Computed values

Y-Co-Al compound Y3Co2Al9 (space group Immm), neutral C in an interstitial position, 28-atom host supercell, chemical potentials taken from the elemental phases; r2SCAN+rVV10+SOC; formation energy 0.16 eV
PdNi3In6 (space group P3m1), neutral In vacancy (site 4 of 6), 30-atom cell, from the pure elements; MACE-MPA-0 (machine-learned potential); formation energy 1.01 eV
Ca-Pt-Sn compound CaPtSn (space group P31m), neutral Pt-site vacancy (next to 6 Ca and 3 Sn), 27-atom host supercell, chemical potentials taken from the elemental phases; HSE06 hybrid DFT (remark: doubtful: it includes the strain energy of another functional's geometry); formation energy 1.91 eV
iridium indium oxide IrInO4 (space group P2_1/c), neutral Li in an interstitial position, 24-atom host supercell, chemical potentials taken from the elemental phases; SevenNet-0 (machine-learned potential); formation energy -2.42 eV
Hf-Rh-Ga compound HfRh4Ga3 (space group P4/mmm), neutral Rh-on-Ga antisite defect (site 1 of 3), 32-atom host supercell, chemical potentials taken from the elemental phases; r2SCAN-L (remark: doubtful: it includes the strain energy of another functional's geometry); formation energy 1.87 eV
indium gallium aluminum antimonide In2Ga3Al2Sb7 (space group Imm2), neutral Sb-site vacancy (site 3 of 7), 28-atom host supercell, chemical potentials taken from the elemental phases; DFT-LDA; formation energy 2.21 eV
SrMg2Au4Al (space group R-3m), neutral Al interstitial, 32-atom cell, from the pure elements; HSE06 hybrid DFT (remark: doubtful: it includes the strain energy of another functional's geometry); formation energy 0.27 eV
tantalum digermanide (space group P3_112), neutral Ge-site vacancy, Ge-rich limit, 27-atom supercell; SOGGA (remark: doubtful: it includes the strain energy of another functional's geometry); formation energy 1.89 eV
Ni4Zn3Ga (space group Pmma), neutral Ga vacancy, 32-atom cell, from the pure elements; DFT-LDA (remark: doubtful: it includes the strain energy of another functional's geometry); formation energy 2.90 eV
tin germanide SnGe (space group Cm), neutral Li in an interstitial position, Sn-rich limit, 36-atom supercell; MACE-MPA-0 (machine-learned potential); formation energy -0.30 eV
lanthanum bismuth arsenide La4BiAs2 (space group P2_1/m), neutral interstitial As, 28-atom host supercell, chemical potentials taken from the elemental phases; optB88-vdW (remark: doubtful: it includes the strain energy of another functional's geometry); formation energy -0.78 eV
Ta-Rh compound TaRh2 (space group P6_3/mmc), neutral Ta-site vacancy, Rh-rich limit, 36-atom supercell; DFT (PBEsol); formation energy -1.25 eV